| Crystal | Space group | Case | Method | Remark | Result |
|---|---|---|---|---|---|
| gaseous Ti(OiPr)3 | - | name: triisopropoxotitanium | G0W0@ωB97X-D3(BJ)//ωB97X-D3(BJ) | not checked against measurements | binding energy of the occupied level numbered 13 from the HOMO, degenerate sets counted once 16.1 eV; binding energy of the occupied level numbered 14 from the HOMO, degenerate sets counted once 19.0 eV; binding energy of the occupied level numbered 15 from the HOMO, degenerate sets counted once 19.2 eV; binding energy of the occupied level numbered 16 from the HOMO, degenerate sets counted once 22.4 eV; binding energy of the occupied level numbered 17 from the HOMO, degenerate sets counted once 24.2 eV; binding energy of the occupied level numbered 18 from the HOMO, degenerate sets counted once 29.7 eV |
| cubic columbium carbide (NbC) | Fm-3m | Cl_i center, a further low-energy defect structure, host C dislodged to an off-lattice position by Cl taking its site, 6 Nb and 13 C around the Cl atom, which lies 0.10 Å from the closest ideal C site | r2SCAN+rVV10 on rescaled r2SCAN geometries | not checked against measurements; the small cell strains the interstitial, raising its energy | ΔE without ZPE vs. the lowest-energy r2SCAN site (Cl next to 6 Nb and 6 C, host C off-lattice) 0.03 eV |
| Si(110), with one H on each top Si atom | - | band of the bend of SiH bonded to three Si (6 modes per cell) at the reacting site before the step Si-H* + SiMe3(NMe2) → Si-SiMe3* + HNMe2, 1.3 nm² cell | r2SCAN+rVV10 | not checked against measurements | IR intensity per cell from the dynamic dipole normal to the surface 4.1 km/mol |
| amorphous In-Ga-Zn oxide (In:Ga:Zn = 2:3:1) | - | O atom (bonded to 2 In and 1 Ga; 2.98 Å from the defect) at interstitial H (charge -1; as a hydroxyl; nearest metals In at 2.6 Å, In at 2.7 Å, In at 2.7 Å, In at 2.8 Å and In at 2.9 Å) | DFT-r2SCAN | such values missed their lab check; a learned potential made the glass; it may ionize in a larger cell; metals trap two of the electrons, and in HSE06 such forms are almost never as stable as charge +1; includes a lasting rearrangement of the glass | ¹⁷O quadrupolar coupling constant C_Q 4.28 MHz; EFG asymmetry parameter η 0.80 |
| a-Ga-Zn-O (cation ratio Ga:Zn = 1:2) | - | Zn atom (bonded to 4 O; 3.59 Å from the defect) at an O vacancy holding one H (charge -1; as H on metal; the missing O was bonded to 1 Ga and 2 Zn; nearest metals Zn at 1.5 Å, Ga at 1.6 Å, Zn at 1.9 Å, Ga at 3.2 Å and Zn at 3.2 Å) | LAK on r2SCAN geometries | such values missed their lab check; a learned potential made the glass; metals trap two of the electrons, and in HSE06 such forms are almost never as stable as charge +1 | zinc-67 quadrupolar coupling C_Q 24.0 MHz |
| cubic Y2O3 | Ia-3 | Zr on Y's site next to interstitial H, charge -1, C1 symmetry, local vibrational mode: the 2nd highest of 3 | DFT-r2SCAN | - | H→D isotope shift of the defect's harmonic vibrational frequency -313.9 cm^-1; harmonic isotopic frequency ratio ω_H/ω_D (D substituted for the H atom of the defect) 1.392 |
| bare (0001) surface of α-Al2O3 | - | surface O atom (bonded to 2 Al, and to W of the adsorbate; 0.2 Å above the adsorbate-free surface's top heavy atom) beside reacted WOCl4 (split into Cl2OW (on Al and O) and 2 × Cl (on Al)), 0.73 nm⁻² coverage | r2SCAN+rVV10 | other products may be lower | length of the shortest oxygen–aluminum bond 1.85 Å; longest O–Al bond length 1.94 Å; surface–adsorbate O–W bond length 2.03 Å |
| amorphous In-Ga oxide (In:Ga = 3:1) | - | O atom (neighbours Ga at 1.93 Å (which has 6 O), Ga at 1.94 Å (5 O), In at 2.04 Å (5 O)), defect-free, quenched sample 5, 1 eV broadening, energy scale calibrated to ZnO's measured peak | LAK with a full core hole on r2SCAN geometries | such values missed their lab check; a learned potential made the glass | oxygen K-edge XAS onset (0.25 Mb cross-section threshold) 531.88 eV; normalized first moment of the O K-edge XAS spectrum over 528–548 eV 538.70 eV; O K-edge XAS peak position (1st of 2 peaks) 534.5 eV; absorption peak position E_peak at the O K edge (peak 2 of 2) 539.5 eV |
| the reaction Ir(MeCp)(chd)* + O* → Ir(chd)* + cyclo[C(CH3)(O)CHCHCHCH]* on Ir(111) precovered with 5.0 O per nm² | - | 1.61 nm² cell, chd: 1,3-cyclohexadiene | harmonic transition-state theory on optB88-vdW//rev-vdW-DF2 | the same calculation in rev-vdW-DF2 missed its lab check on clean surfaces' barriers; the path may rise further; only an estimate, as no saddle converged; may be too fast, as any rise to the separated fragments isn't counted | log10 of the forward rate constant in site⁻¹ s⁻¹ at 200 °C and unit coverages -5.2; log10 of the forward rate constant in site⁻¹ s⁻¹ at 300 °C and unit coverages -1.8; log10 of the forward rate constant in site⁻¹ s⁻¹ at 400 °C and unit coverages 0.6 |
| isolated Rh atom adsorbed on the basal plane of single-layer 1T-HfS2 | - | - | rev-vdW-DF2 | the same calculation in r2SCAN+rVV10 missed its lab check on metal adatoms | energy of adsorption from the free atom (negative for stable adsorption) -4.657 eV |
| one argon atom introduced into the amorphous Ti37Al27C36 structure | - | zero-point energy omitted, average of the model structures | RPBE on rescaled r2SCAN geometries | not checked against measurements; a site's energy may be too low, if the glass itself settled; a saddle's energy may be too low, if the glass itself settled; a most stable site has a host atom moved to another place, and a lower one may have been missed; an unconverged hop may be higher; leaves out a cell with no converged saddle; for H in metallic glasses such barriers are mostly above the measured ones; a learned potential made the glass | diffusivity activation energy (E_a) 2.74 eV |
| polar orthorhombic ZrO2 (space group 29) with cation-site Ho at 18.8% and compensating O vacancies on 4.69% of the O sublattice | - | zero external stress, random alloy modelled by one Zr26Ho6O61 SQS | DFT-PBEsol | not checked against measurements; the polar phase is strongly distorted; a more distorted form of the stress-free polar phase is lower | bulk modulus K (VRH) 191 GPa; G_VRH 77 GPa |
| β-gallium sesquioxide | C2/m | In_Ga–Be_Ga center, charge +1, spin 1, on the Ga site with 4 O at a mean 1.84 Å and the Ga site with 6 O at a mean 2.00 Å, about C1 symmetry, nucleus: Ga with 6 O at 1.91 to 2.16 Å, 2.16 Å from the atom with the most spin | r2SCAN on HSE06 geometries | the isotropic part lacks core polarization; in a test radical the isotropic part was over 25% off the all-electron value | Fermi contact term for ⁶⁹Ga -18.5 MHz; Ga-69 dipolar hyperfine constant A_dip (A∥ = A_iso + 2A_dip) -0.46 MHz |
| N dangling bond (two Si back-bonds) carrying added F in the interface region of Si3N4 on polar Al0.25Ga0.75N | - | interface 2, Al0.25Ga0.75N (000-1) (N face)/amorphous Si3N4, d = 4.6 Å into the Si3N4 | DFT-r2SCAN | one site in one model; the site was built around H, so may be tight; a lower structure may be missing; the passivant doesn't stay bonded at the defect; the defect moves or rebonds away from this site; not checked against measurements | E_b (>0 bound) vs. interstitial F at 4.7 Å in a-Si3N4, E_F at mid-gap of Al0.25Ga0.75N -0.94 eV; E_b,F (positive if bound) w.r.t. interstitial F 4.7 Å into amorphous Si3N4 at E_F = E_C(Al0.25Ga0.75N) -1.89 eV |
| amorphous SiO2 surface with 4.1 OH groups per nm² | - | band of the C-C stretch of CH2 bonded to C and Si (mixed with the C-C stretch of CH3 bonded to C; one mode per cell) at the reacting site after the step O-H* + Si(nPr)Cl3 → O-Si(nPr)Cl2* + HCl, lateral cell size 1.5 nm² | DFT-PBEsol | not checked against measurements; one small patch, and a learned potential made the glass; the product may have lower forms; rough, from few k-points | sum of the two in-plane components of the infrared intensity per cell 10 km/mol |
| 4H-carborundum | P6_3mc | V_C–Si_C center, hexagonal and quasi-cubic C sites, net spin 1 μB at charge +1 and 0 μB at charge 0, metastable configuration at charge +1 | DFT-r2SCAN | such barriers missed their lab check, and real ones can be far lower | height of the crossing point above the initial-state minimum in the configuration coordinate diagram, electron capture at q = +1 0.92 eV; Marcus barrier for conduction-band electron capture by the +1 charge state 0.61 eV; classical hole trapping barrier from configuration-coordinate potential energy curves, defect charge 0 before capture 0.20 eV; hole capture barrier from Marcus theory (initial charge state 0) 0.10 eV |
| tetragonal strontium titanium trioxide | - | Re_Ti center, M_tot = 1 μ_B at q = +2, M_tot = 2 μ_B at q = +1 | HISS | depends on the cell's size; may include a distortion of the host itself; such values missed their lab check | reorganization energy in charge state +2, from the optimized geometry of charge state +1 1.06 eV; HR factor, q = +2, starting at the q = +1 geometry 17; accepting-mode phonon energy ħΩ for charge state +2, along the +2/+1 configuration coordinate 54 meV; reorganization energy in charge state +1, from the optimized geometry of charge state +2 1.05 eV; HR factor, q = +1, starting at the q = +2 geometry 17; accepting-mode phonon energy ħΩ for charge state +1, along the +2/+1 configuration coordinate 53 meV |
| β-Si3N4(0001) with NH2 and NH coverages of 6.0 and 6.0 nm⁻² | - | recoil ejection of N from the surface, primary knock-on atom N, 2.10 Å deeper than the outermost atom, 3 N–Si bonds to the slab, directed along the normal toward vacuum, 1.50 nm² cell, 0 K | HSE06 on r2SCAN geometries | not checked against measurements | single-point removal energy of neutral N with no geometry optimization 11.62 eV |
| wurtzite GaN | P63mc | As on N's site next to a vacancy of N, net spin 1 μB at charge 0 and 0 μB at charge -1 | DFT-HSE06 | such values missed their lab check | reorganization energy in charge state 0, from the optimized geometry of charge state -1 0.69 eV; HR factor, q = 0, starting at the q = -1 geometry 23; accepting-mode phonon energy ħΩ for charge state 0, along the 0/-1 configuration coordinate 25 meV; reorganization energy in charge state -1, from the optimized geometry of charge state 0 0.69 eV; HR factor, q = -1, starting at the q = 0 geometry 21; accepting-mode phonon energy ħΩ for charge state -1, along the 0/-1 configuration coordinate 28 meV |
| Ti diffusion along the Σ9 (114)[1-10] symmetric tilt grain boundary in bcc Mo | - | - | RPBE | the same calculation in r2SCAN missed its lab check | migration barrier of the Ti_Mo–V_Mo complex in the [1-10] direction 1.73 eV; migration barrier of the Ti_Mo–V_Mo complex in the [22-1] direction 1.79 eV; migration energy of the Ti interstitial or interstitialcy along [1-10] 1.27 eV; migration energy of the Ti interstitial or interstitialcy along [22-1] 1.66 eV |
| polar orthorhombic (Pca21) HfO2 with Ca on 3.12% of the cation sites and Mo on 3.12% of the cation sites | - | zero external stress, random alloy modelled by one Hf30CaMoO64 SQS | r2SCAN+rVV10 | - | effective coordination number of O 3.3; average length of bonds to O 2.121 Å |
| Se-substituted polar orthorhombic Hf0.5Zr0.5O2 (Pca2_1) with Se on 6.25% of the anion sites | - | stress-free boundary conditions, one quasirandom Hf16Zr16O60Se4 simulation cell, whole-cell polarization switching that swaps polar and spacer layers | DFT (LDA) | not checked against measurements | ΔE between final and initial polarization states, E_final − E_initial, with dopants kept on their original sites 82.7 meV per formula unit; half the switched polarization along c 53.6 μC cm⁻² |
| Ga vacancy near the interface of SiO2 on the polar faces of GaN | - | depth 0.6 Å in GaN, interface 1 = Ga-polar (0001) GaN meeting SiO2, 3 N + 1 O nearest neighbours | DFT-HSE06 | one site in one model; a nearby site is lower; a lower state of another sort isn't counted; includes a wider rearrangement of the stack; this method missed its lab check | effective correlation energy U for defect charge q = -2 0.88 eV |
| C-doped tetragonal (P42/nmc) Hf0.5Zr0.5O2 with C on 1.56% of anion sites and charge-compensating O vacancies on 1.56% of O sites | - | zero external stress, random alloy modelled by one Hf16Zr16CO62 SQS | r2SCAN+rVV10 | - | average Bader charge per Hf atom 2.73 e; average Bader charge per Zr atom 2.67 e; average Bader charge per O atom -1.36 e; average Bader charge per C atom -1.94 e |